Within WC, BaAgIn$_2$ in R3m is found to have a computed band gap of 0.00 eV.

Within HSEsol+SOC, Cd$_7$S$_2$Se$_3$Te$_2$ in R3m is found to have a computed band gap of 0.36 eV.

MgB2F8 in C2/m was studied in rVV10, where its computed band gap equals 7.85 eV.

LiHg2AlSe4 in I-4 (+3% biaxial strain in the (110) plane) was studied in LC-ωPBE+SOC, where its computed band gap equals 5.89 eV.